* In3Pb2 (C2/m): MACE-MPA-0 (machine-learned potential) (remark: doubtful) lowest Γ-point phonon frequency excluding acoustic modes (imaginary reported as negative) 21.54 1/cm
* Ba2ZrNbO6 (P4/mmm, #123): SevenNet-l3i5 (machine-learned potential) lowest Γ-point phonon frequency excluding acoustic modes (imaginary reported as negative) 72.49 1/cm
* cubic caesium hexafluoroaluminate, uniaxial [111] strain of +2%, laterally clamped: GGA-PBEsol lowest Γ-point phonon frequency excluding acoustic modes (imaginary reported as negative) -46.01 1/cm, mean high-frequency relative permittivity 2.308, orientationally averaged refractive index in the long-wavelength limit 1.519, birefringence Δn (n_e − n_o) -0.003
* YNi2P2 (I4/mmm, #139): GGA-PBEsol lowest Γ-point phonon frequency excluding acoustic modes (imaginary reported as negative) 143.8 1/cm
* MoAl (Cmmm, #65), uniaxial strain ε = +1.5% along [100]: GGA-PBEsol lowest Γ-point phonon frequency excluding acoustic modes (imaginary reported as negative) 90.92 1/cm
* Tl2LiBiCl6 (P4/mmm, #123): GGA-PBEsol lowest Γ-point phonon frequency excluding acoustic modes (imaginary reported as negative) -25.39 1/cm
* 2H-CuInO2 (P63/mmc), -1.2% biaxial strain in the (0001) plane: GGA-PBEsol lowest Γ-point phonon frequency excluding acoustic modes (imaginary reported as negative) 36.53 1/cm
* ScYGa2N4 (R3m, #160): MACE-MPA-0 (machine-learned potential) lowest Γ-point phonon frequency excluding acoustic modes (imaginary reported as negative) -137.6 1/cm
* CdZn2O3 (P6_3mc, #186), uniaxial strain ε = +1.6% along [0001]: GGA-PBEsol lowest Γ-point phonon frequency excluding acoustic modes (imaginary reported as negative) 29.88 1/cm
* ordered Mo0.5W0.5O3 (P4/mmm, #123), under biaxial strain of +1.5% in the (001) plane, other dimensions fixed: PET-OMat-S (machine-learned potential) lowest Γ-point phonon frequency excluding acoustic modes (imaginary reported as negative) -345.6 1/cm
* α-titanium nitride bromide, uniaxial [001] strain of -4.5%, laterally clamped: vdW-DF-C09 lowest Γ-point phonon frequency excluding acoustic modes (imaginary reported as negative) 81.88 1/cm
* ordered Ge0.5Si0.5O2 (Cmmm, #65), at 6 GPa: GGA-PBE lowest Γ-point phonon frequency excluding acoustic modes (imaginary reported as negative) 176.7 1/cm, mean high-frequency relative permittivity 3.867, orientationally averaged refractive index in the long-wavelength limit 1.966